the first transition state in the aqueous cleavage of the Si-Ge bond of Si(OH)3-GeH3 (a cluster model of SiGe) by F⁻, 3 further explicit waters, etchant at 1 mol/L, associative path; at this point: Si-F forms
functional: B3LYP-D4/C-PCM
Si-Ge bond distance (bond to the leaving group): 2.388 Å
imaginary-mode frequency ν<sub>i</sub> (magnitude): 111 cm⁻¹
Si-F distance (forming bond): 2.139 Å
bond angle between the attacking and departing groups: 80 °

first intermediate in the aqueous cleavage of the Si-Ge bond of SiH(SiH3)2-GeH3 (a cluster model of SiGe) by water, 3 further explicit waters, in pure water, direct path with no adduct; at this point: with the bond broken and a new group on the center
functional: B3LYP-D4/C-PCM
Si-Ge bond distance (bond to the leaving group): 3.535 Å
d(Si–O) of the new bond: 1.734 Å
angle between the newly bound group and the leaving group at the reaction center: 74 °

second intermediate in the aqueous cleavage of the Si-Ge bond of Si(GeH3)2(OH)-GeH3 (a cluster model of SiGe) by water, 3 further explicit waters, in pure water, associative path; at this point: adduct
functional: B3LYP-D4/C-PCM
Si-Ge bond distance (bond to the leaving group): 2.532 Å

intermediate IM2 in the attack of HF on SiH<sub>2</sub>(OH)-GeH<sub>3</sub> (a molecular model of SiGe) leading to Si–Ge cleavage in water, 3 further explicit waters, etchant at 1 mol/L, associative path; at this point: with the bond broken and a new group on the center
functional: B3LYP-D4/C-PCM
Si-Ge bond distance (bond to the leaving group): 4.315 Å
d(Si–F) of the new bond: 1.627 Å
angle between the newly bound group and the leaving group at the reaction center: 93 °